We ran RPBE//r²SCAN+rVV10 on the reaction HCl(g) → Cl(surface) + 1/2 H2(g) on TiN(100) surface carrying 1.4 adsorbed chlorine atoms per nm², with no adsorbates beforehand (simulation cell with a 0.71 nm² cross-section parallel to the surface) (remark: not checked against measurements) and found that its mean reaction energy (from zero up to this coverage) is -1.36 eV.